compound & symmetry & theory & largest atom-resolved magnetic moment [μB] & saturation magnetization [T] & magnitude of the spin polarization at the Fermi level [%] & energy of the lowest non-ferromagnetic order relative to the ferromagnetic state [meV per magnetic atom] \\
\hline
Pb2TiO4 & P4/nmm & r²SCAN+rVV10 & 0.12 & 0.02 & 29 & 10 \\